DFT results

When oxygen-site fluorine paired with zirconium-site yttrium in m-ZrO2 (charge -1, spin 1/2, on the O site with 3 Zr at a mean 2.09 Å, about C1 symmetry, nucleus: Zr with 7 O at 2.05 to 2.29 Å, 5.71 Å from the atom with the most spin) is calculated with PBEsol on HSE06 geometries (remark: not checked against measurements), the quadrupole coupling eQVzz/h of ⁹¹Zr is -24.2 MHz.